First-principles data

a shorted capacitor of polar (Pca21) Hf0.5Zr0.5O2 (001) between Ti-ended TiN(111) electrodes, 8 cation planes thick, ordered alloy, rock-salt TiN strained to fit the film, single domain, polarization counted from cubic fluorite, with Ga in place of all the outermost cations and 1/2 O removed for each outermost cation at its top interface, at the top electrode | spin-polarized r2SCAN+rVV10 on geometries relaxed without spin (remark: the same calculation in r2SCAN+rVV10 missed its lab check; an interface reacted; includes any change in the interface's bonding) | electron barrier with polarization pointing away from the electrode minus that with it pointing toward the electrode 0.54 eV